{"compound": "gaseous Fe(CO)3(OH2)", "system": "name: aquatricarbonyliron", "method": "PBE0-D3(BJ)//ωB97X-D3(BJ)", "remark": "not checked against measurements", "vertical ionization energy [eV]": 7.22, "vertical electron affinity [eV]": 0.54}
{"compound": "gaseous InMe2(nPr)", "system": "name: dimethyl(propyl)indium", "method": "r2SCAN-D4//ωB97X-D3(BJ)", "remark": "not checked against measurements", "vertical ionization energy [eV]": 8.19, "adiabatic ionization energy [eV]": 7.26, "adiabatic electron affinity [eV]": 0.37, "anion vertical detachment energy [eV]": 1.04}